DFT results

r2SCAN meta-GGA gives NbIrP [P-62m] a mean atomic volume of 14.5 Å^3/atom.
PET-OMat-S+D3(BJ) (machine-learned potential) predicts that ordered Cs₀.₅Rb₀.₅AuTeSe₂ [No. 5] (under uniaxial strain of +1% in the [100] direction) has a mean atomic volume of 31.5 Å^3/atom.
r2SCAN meta-GGA predicts that CoIrMnGe [No. 216] (pressure: 9 GPa) has a mean atomic volume of 12.5 Å^3/atom.
r2SCAN meta-GGA predicts that Zn₃BeTeS₃ [No. 160] has a mean atomic volume of 20.2 Å^3/atom.